An ordered monolayer of the phosphonic acid C18H39O3P (R-PO(OH)2 → RPO3* + H2, R = octadecyl) on bare Cu(100) (5.26 molecules per nm², 2 per cell) was studied in rev-vdW-DF2 (remark: this kind of calculation missed its lab check; such changes were mostly too negative), where its work function difference (coated minus uncoated) equals 0.31 eV. An ordered monolayer of the carboxylic acid C13H26O2 (R-COOH → RCOO* + ½ H2, R = dodecyl) on clean Ru(0001) single-crystal surface (5.29 molecules per nm², 1 per cell) was studied in BEEF-vdW on rev-vdW-DF2 geometries (remark: this kind of calculation missed its lab check; such changes were mostly too negative), where its work function difference (coated minus uncoated) equals -1.69 eV. An ordered monolayer of the alcohol C4H10O (R-OH → RO* + H*, R = butyl, H* on a surface anion) on adsorbate-free monoclinic WO3(001) surface (1.84 molecules per nm², 1 per cell) was studied in optB88-vdW on rev-vdW-DF2 geometries (remark: this kind of calculation missed its lab check; such changes were mostly too negative; protons moved, so the layer isn't quite the equation's product), where its ΔWF upon coating (vacuum-level offset, band bending not included) equals -1.28 eV. An ordered monolayer of the amine C4H11N (R-NH2 → RNH2*, R = butyl) on alpha-phase Al2O3 with a clean exposed (0001) plane (3.41 molecules per nm², 2 per cell) was studied in r²SCAN+rVV10 on rev-vdW-DF2 geometries (remark: this kind of calculation missed its lab check; such changes were mostly too negative), where its ΔWF upon coating (vacuum-level offset, band bending not included) equals -2.25 eV. An ordered monolayer of the sulfonic acid C4H10O3S (R-SO3H → RSO3* + ½ H2, R = butyl) on bare W(110) (4.72 molecules per nm², 1 per cell) was studied in optB88-vdW on rev-vdW-DF2 geometries (remark: this kind of calculation missed its lab check; such changes were mostly too negative; noisy by about 0.05 eV), where its work function difference (coated minus uncoated) equals -3.42 eV. An ordered monolayer of the thiol C6H6S (R-SH → RS* + ½ H2, R = phenyl) on clean Ag(111) single-crystal surface (3.97 molecules per nm², 2 per cell) was studied in BEEF-vdW on rev-vdW-DF2 geometries (remark: this kind of calculation missed its lab check; without the metal adatoms that real thiolates bind; such changes were mostly too negative), where its work function difference (coated minus uncoated) equals -0.33 eV. An ordered monolayer of the thiol C4H10S (R-SH → RS* + H*, R = butyl, H* on a surface anion) on bare (101)-oriented anatase TiO2 substrate (2.58 molecules per nm², 1 per cell) was studied in BEEF-vdW on rev-vdW-DF2 geometries (remark: this kind of calculation missed its lab check; such changes were mostly too negative; protons moved, so the layer isn't quite the equation's product), where its ΔWF upon coating (vacuum-level offset, band bending not included) equals -1.32 eV. Within r²SCAN+rVV10 on rev-vdW-DF2 geometries, an ordered monolayer of the phosphonic acid C6H6F9O3P (R-PO(OH)2 → RPO3H* + ½ H2, R = 1H,1H,2H,2H-perfluorohexyl) on clean Mo(110) single-crystal surface (2.38 molecules per nm², 1 per cell) (remark: this kind of calculation missed its lab check; such changes were mostly too negative) is found to have a work function difference (coated minus uncoated) of -0.07 eV. An ordered monolayer of the aminosilane C8H21NSi (O-H* + R-SiMe2(NMe2) → O-SiMe2R* + HNMe2, R = butyl) on (0001)-oriented alpha-quartz SiO2 substrate with 9.7 geminal surface hydroxyls per nm² (3.25 molecules per nm², 2 per cell) was studied in optB88-vdW on rev-vdW-DF2 geometries (remark: this kind of calculation missed its lab check; such changes were mostly too negative), where its ΔWF upon coating (vacuum-level offset, band bending not included) equals -1.19 eV. An ordered monolayer of the phosphonic acid C12H27O3P (R-PO(OH)2 → RPO3* + H2, R = dodecyl) on clean Co(0001) single-crystal surface (3.17 molecules per nm², 1 per cell) was studied in BEEF-vdW on rev-vdW-DF2 geometries (remark: this kind of calculation missed its lab check; such changes were mostly too negative), where its work function difference (coated minus uncoated) equals -0.85 eV. An ordered monolayer of the alcohol C4H10O (R-OH → RO* + H*, R = butyl, H* on a surface anion) on bare monoclinic HfO2(-111) (4.58 molecules per nm², 2 per cell) was studied in optB88-vdW on rev-vdW-DF2 geometries (remark: this kind of calculation missed its lab check; such changes were mostly too negative; protons moved, so the layer isn't quite the equation's product), where its ΔWF upon coating (vacuum-level offset, band bending not included) equals -1.55 eV. Within rev-vdW-DF2, an ordered monolayer of the thiol C8H18S (R-SH → RS* + ½ H2, R = octyl) on clean Au(111) single-crystal surface (5.49 molecules per nm², 2 per cell) (remark: this kind of calculation missed its lab check; without the metal adatoms that real thiolates bind; such changes were mostly too negative; without the herringbone reconstruction) is found to have a work function difference (coated minus uncoated) of -1.46 eV.